DFT results

A-lanthanum sesquioxide, complex formed by a N substitutional on O and a N substitutional on O, charge +2, spin 1, on the O site with 6 La at a mean 2.73 Å and the O site with 4 La at a mean 2.39 Å, about Cs symmetry, nucleus: La with 6 O at 2.31 to 2.86 Å and 1 N at 2.70 Å, 2.7 Å from the atom with the most spin, mean of 2 alike by r2SCAN on HSE06 geometries (remark: the isotropic part lacks core polarization) -> isotropic hyperfine constant a_iso of ¹³⁹La 37.3 MHz, lanthanum-139 axial hyperfine parameter b (with A∥ = a + 2b) 7.10 MHz